monoclinic GaO9P3 (011) surface [P21/c, #14], terminated by a half layer of Ga2O6 over P, from the bulk band edges by DFT-HSE06 → ionization potential 9.63 eV
cristobalite-type BO4P (100) surface [I-4, #82], terminated by a half layer of O over O, from the bulk band edges by DFT-r2SCAN → ionization potential 10.77 eV
trigonal Ge2La6S14Zn (10-10) surface [P3, #143], terminated by a half layer of Zn over S, from the bulk band edges by DFT-HSE06 → ionization potential 5.72 eV
orthorhombic AsErTe (101) surface [Pnma, #62], terminated by ErTe over Te, from the bulk band edges by DFT-HSE06 (remark: 4f levels left out) → ionization potential 4.34 eV
triclinic Cu2Na2O11Si4 (01-1) surface [P-1, #2], terminated by Cu over NaO, from the bulk band edges by DFT-r2SCAN → ionization potential 5.90 eV
tetragonal GaTe2Tl (110) surface [I4/mcm, #140], terminated by a half layer of Tl over Te, from the bulk band edges by r2SCAN+rVV10 → ionization potential 4.33 eV
cubic PtSnTe (210) surface [P213, #198], terminated by Te over Pt, from the bulk band edges by DFT-HSE06 → ionization potential 4.97 eV
CuNbO3 [P21/c], (001) surface, ending in half a plane of Cu2O2 over 2 O, Nb, Nb, 2 O and Cu2O2, from the bulk band edges by DFT-HSE06 → ionization potential 6.19 eV
Ba3Ga2ZrO8 [P-3m1], (10-10) surface, ending in BaGaO2 over 2 O, from the bulk band edges by DFT-r2SCAN → ionization potential 4.82 eV
Sr2RhRuO6 [R-3], (10-14) surface, ending in half a plane of O over half a plane of O and Sr2RhRuO2, from the bulk band edges by DFT-r2SCAN → ionization potential 5.24 eV
monoclinic GaI4Tl (010) surface [P21/c, #14], terminated by I (out of GaI) over I, I, Ga (out of GaI), I, Tl, Tl, I, GaI, I, I, I, I, GaI and I, from the bulk band edges by DFT-HSE06 → ionization potential 6.87 eV
loellingite As2Fe (110) surface, terminated by As over As and 2 Fe, from the bulk band edges by DFT-r2SCAN → ionization potential 5.17 eV
tetragonal BCu2GaSe4 (110) surface [I-4, #82], terminated by CuBSe2 over Se, from the bulk band edges by DFT-HSE06 → ionization potential 5.72 eV
hexagonal AgAl2CuO4 (0001) surface [P-6m2, #187], terminated by a half layer of Ag over O, from the bulk band edges by DFT-r2SCAN → ionization potential 3.85 eV
hexagonal CaO11Ta4 (11-20) surface [P6322, #182], terminated by 2 O over a half layer of O, 2 Ta, 2 O, Ta and 2 O, from the bulk band edges by DFT-r2SCAN → ionization potential 8.14 eV
stannite-type Cu2SiTe4Zn (110) surface, terminated by ZnSiTe2 over Cu2Te2, from the bulk band edges by r2SCAN+rVV10 → ionization potential 4.96 eV
monoclinic Cd2OS (30-1) surface [Cm, #8], terminated by Cd over CdO2S2, from the bulk band edges by DFT-HSE06 → ionization potential 6.26 eV
hexagonal CaP (11-20) surface [P-62m, #189], terminated by Ca over 2 Ca and 6 P, from the bulk band edges by DFT-r2SCAN (remark: The ionisation energy lies outside the usual range, so it may be wrong) → ionization potential 1.73 eV
orthorhombic CsTe3TmZn (010) surface [Cmcm, #63], terminated by Cs over 2 Te, from the bulk band edges by DFT-HSE06 (remark: 4f levels left out) → ionization potential 2.96 eV
tetragonal Cr2CuO4 (101) surface [I41/amd, #141], terminated by Cu over 2 O, from the bulk band edges by DFT-r2SCAN → ionization potential 6.03 eV
AgBiCr4O14 [I4], (100) surface, ending in O over O, half a plane of O and Cr, from the bulk band edges by DFT-r2SCAN → ionization potential 8.37 eV
Mg3HgSe4 [P-43m], (210) surface, ending in Hg (out of MgHg) over Se, half a plane of Mg and Se, from the bulk band edges by DFT-HSE06 → ionization potential 6.40 eV
Rb7Au5O2 [Immm], (100) surface, ending in Rb7Au5O2 over Rb7Au5O2, from the bulk band edges by DFT-r2SCAN → ionization potential 3.11 eV
tetragonal F4O5Sr3Ti2 (001) surface [I4/mmm, #139], terminated by TiO2 over SrO, from the bulk band edges by DFT-HSE06 → ionization potential 6.49 eV
monoclinic GdH2NO5 (100) surface [P21, #4], terminated by 2 O over H, from the bulk band edges by DFT-HSE06 → ionization potential 8.56 eV
rhombohedral BaCa2O8V2 (0001) surface [R-3, #148], terminated by Ca over 3 O, from the bulk band edges by DFT-HSE06 → ionization potential 6.50 eV
tetrarooseveltite (AsBiO4), (101) face, terminated by Bi over O, from the bulk band edges by DFT-HSE06 → ionization potential 7.09 eV
Ba2H3Br [P-3m1], (10-11) surface, ending in half a plane of H over H and Ba, from the bulk band edges by DFT-r2SCAN → ionization potential 4.10 eV
BiCuSF2 [Cmcm], (100) surface, ending in BiCuSF2 over BiCuSF2, from the bulk band edges by DFT-HSE06 → ionization potential 6.36 eV
orthorhombic GeMg6Sn2 (013) surface [Immm, #71], terminated by Mg over 2 Mg, from the bulk band edges by DFT-r2SCAN → ionization potential 3.21 eV
cubic F6FeKRb2 (100) surface [Fm-3m, #225], terminated by a half layer of Rb over F, from the bulk band edges by r2SCAN+U → ionization potential 5.74 eV
trigonal O9Ta2Zn4 (10-11) surface [P-3c1, #165], terminated by O (out of 3 O) over Zn (out of Zn2Ta), O, 2 O, ZnTa (out of Zn2Ta), 2 O (out of 3 O) and Zn2Ta, from the bulk band edges by DFT-HSE06 → ionization potential 7.86 eV